Simulation summary

| compound | space group | theory | remark | heat of formation [eV per atom] |
|---|---|---|---|---|
| Zr$_{3}$SiC | Pm$\bar{3}$m, #221 | OFR2 | - | -0.51 |
| CuInBi | P63mc | WC | doubtful: it includes the strain energy of another functional's geometry | 0.10 |
| α-CuGaO$_{2}$ | - | HSE06 hybrid DFT | - | -1.46 |
| BaTl$_{2}$Te$_{4}$ | Cccm, #66 | HSE06 hybrid DFT | - | -0.71 |
| YNiHgSi$_{2}$ | I$\bar{4}$m2, #119 | HSE06 hybrid DFT | - | -0.46 |
| CuNiIn$_{3}$ | P3m1, #156 | r²SCAN+rVV10 | - | -0.13 |
| Pb$_{5}$Se$_{7}$ | C2/m, #12 | SOGGA11 | - | -0.20 |
| Mg$_{2}$ZnCd$_{3}$S$_{2}$Se$_{4}$ | P1, #1 | HSE06 hybrid DFT | - | -1.03 |
| LaAgOSe | P4/nmm, #129 | r²SCAN+D3(BJ)-ATM | - | -2.24 |
| MgZnGeSe4 | I-4 | r²SCAN+D3(BJ)-ATM | doubtful: it includes the strain energy of another functional's geometry | -0.77 |
| SrPdF6 | Fm-3m | HSE06 hybrid DFT | - | -2.42 |
| Ti$_{2}$IrAl$_{5}$ | C222, #21 | WC | doubtful: it includes the strain energy of another functional's geometry | -0.48 |
| SrAu$_{4}$ZnIn | I$\bar{4}$m2, #119 | SevenNet-l3i5 (machine-learned potential) | - | -0.46 |
| Ga$_{2}$Al$_{2}$P$_{3}$As | Pmm2, #25 | r²SCAN+SOC | doubtful: it includes the strain energy of another functional's geometry | -0.60 |
| MgCu4Zn2Ga | P4/mmm | MACE-MPA-0 (machine-learned potential) | - | -0.10 |
| ScIn3O4Cl2Br2 | Fmm2 | MACE-MPA-0+D3(BJ) (machine-learned potential) | - | -1.93 |
| TiCu2 | P6/mmm | DFT-LDA | - | -0.14 |
| Pt$_{4}$CuAgGa$_{2}$ | Cmmm, #65 | PET-OMat-S (machine-learned potential) | - | -0.39 |
| PbGe$_{7}$ | I$\bar{4}$2m, #121 | PET-OMAD-S (machine-learned potential) | - | 0.09 |
| ScSb$_{3}$Se$_{2}$Te$_{4}$ | R3m, #160 | r²SCAN+D3(BJ) | - | -0.53 |
| MgCd$_{2}$ZnS$_{4}$ | P$\bar{4}$2m, #111 | GGA-PBEsol | - | -0.86 |
| MgYScAu$_{2}$ | I$\bar{4}$m2, #119 | AM05 | doubtful: it includes the strain energy of another functional's geometry | -0.58 |
| NbMoGe4 | C2/m | r2SCAN meta-GGA | - | -0.17 |
| WTiMoS$_{6}$ | P3m1, #156 | MS-B86bl | doubtful: it includes the strain energy of another functional's geometry | -0.83 |